Calculated properties

With rev-vdW-DF2, we obtain for the band of the Si-O stretch of OH bonded to Hf and Si (mixed with the bend of OH bonded to Si; motion of the slab's own bonds; 2 modes per cell) at the reacting site after the step O-HfCl3* + H2 → O-HfHCl2* + HCl (earlier: HfCl4 binds at O-H and loses Cl as HCl) on α-cristobalite SiO2(101) surface with 4.9 single silanol groups per nm² (cell covering 1.6 square nanometres) (remark: such values missed their lab check in r2SCAN+rVV10; the product may have lower forms; less sure, as it couples to atoms that were held) an intensity-weighted band centre (harmonic) of 825 1/cm.
Calculations on a gain peak (mostly the O-H stretch of hydrogen-bonded OH bonded to two Al and Ru) in the infrared difference spectrum (after less before, reacting groups only, field normal to the surface, 20 cm-1 line width) of the step Ru(dmbd)(CO)3 → Ru(dmbd)(CO)2* + CO (dmbd = 2,3-dimethylbutadiene) on hydroxylated α-Al2O3(0001), with 15.3 bridging OH per nm² (1.4 nm² cell) with r2SCAN+rVV10 (remark: such values missed their lab check in r2SCAN+rVV10; the product may have lower forms) yield a ν̃_harm of 3452 1/cm.
With r2SCAN+rVV10, we obtain for the band of the wag of CH2 bonded to C and three Ru (2 modes per cell) at the reacting site after the step ZnEt* → Zn* + Et* (earlier: ZnEt2 dissociates at its bond to Et) on Ru(0001) with no preadsorbed species (cell covering 1.0 square nanometres) (remark: such values missed their lab check in r2SCAN+rVV10; the product may have lower forms) an intensity-weighted band centre (harmonic) of 1384 1/cm and a vibrational wavenumber in the harmonic approximation with hydrogen exchanged for deuterium of 1046 1/cm.